Computed values

| Formula | Theory | Remark | Binding energy (positive if they attract) (between neutral defects) [eV] |
|---|---|---|---|
| Nb on W's site beside a vacancy of S in free-standing monolayer 2H-WS2 | r²SCAN+rVV10 | not checked against measurements | 0.09 |
| vacancy of Mo beside an adatom of H in free-standing monolayer 2H-MoS2 | HSE06 hybrid DFT | not checked against measurements | 2.32 |
| Re on W's site beside O on Se's site in free-standing monolayer 2H-WSe2 | rev-vdW-DF2 | not checked against measurements | -0.16 |